Calculated properties

[PBEsol ΔSCF on r2SCAN+rVV10 geometries] β-phase Ga₂O₃ (010) facet with a hydroxyl layer of 5.8 terminally bound and 5.8 bridge-bonded OH per nm², Ga atom (in C2H5Ga; bonded to C, and to 4 O of the surface) of the adsorbed product of the step O-H* + O-GaEt2* → (O)2GaEt* + C2H6 (earlier: GaEt3 binds at O-H and loses Et as C2H6), coverage 0.73 per nm² (remark: not checked against measurements; the product may have lower forms): Ga 2p3/2 core-level binding-energy shift relative to Ga bonded to 3 C in gaseous GaEt3 = -0.81 eV